First-principles data

- tetragonal GaZn2LaGe [P4/nmm, tetragonal]: r2SCAN (remark: metallic, and in good metals electrons carry most of the heat) bulk over shear modulus 1.74, longitudinal sound speed 4.53 km/s, transverse sound speed 2.58 km/s, mean sound speed 2.87 km/s, Debye temperature 318 K, minimum lattice thermal conductivity 0.74 W/(m K)
- rhombohedral Ir2Ac4Se [R-3m, rhombohedral]: r²SCAN+rVV10 states at the Fermi level 0.18 per eV per atom
- Ag3Ni2RhO6 [C2/m]: r²SCAN+U volume 12 Å³ per atom
- orthorhombic CuLaSrTe2S [Cmcm, orthorhombic]: r²SCAN+rVV10 shifted to the HSE06 gap refractive index at long wavelengths 2.79, electronic permittivity 7.80, refractive index at 589 nm 3.24, birefringence at long wavelengths 0.045, birefringence at 589 nm 0.234, onset of direct absorption at 1 per μm 1.95 eV
- orthorhombic PdRhNiSc [Pmmm, orthorhombic]: r2SCAN formation energy -0.6 eV per atom
- hexagonal Gd2OSeF2 [P6_3/m, hexagonal]: r²SCAN shifted to the HSE06 gap refractive index at long wavelengths 2.12, electronic permittivity 4.48, refractive index at 589 nm 2.18, birefringence at long wavelengths 0.092, birefringence at 589 nm 0.109, Abbe number 24
- monoclinic AuIrLa4 [P2_1/m, monoclinic]: r2SCAN volume 31 Å³ per atom
- monoclinic Ru3YBa4O12 [Cm, monoclinic]: r2SCAN nearest neighbours (Ru–O) 1.92 Å, nearest neighbours (Y–O) 2.20 Å, nearest neighbours (Ba–O) 2.74 Å
- monoclinic Rh2LaCa3 [C2/m, monoclinic]: r2SCAN states at the Fermi level 0.55 per eV per atom
- tetragonal Fe4CaB4 [P4_2/n, tetragonal]: r2SCAN states at the Fermi level 0.15 per eV per atom
- C15H17N3O2S [P-1]: r²SCAN+rVV10 electrons per atom (filled shells, C 2p) 2.8, band centre from the valence band top (filled shells, C 2p) -5.27 eV, electrons per atom (filled shells, H 1s) 0.6, band centre from the valence band top (filled shells, H 1s) -5.80 eV, electrons per atom (filled shells, O 2p) 4.4, band centre from the valence band top (filled shells, O 2p) -4.05 eV
- orthorhombic VIn2O5 [Pna2_1, orthorhombic]: r²SCAN+U shifted to the HSE06 gap refractive index at 589 nm (along a) 2.19, refractive index at 589 nm (along b) 2.22, refractive index at 589 nm (along c) 2.46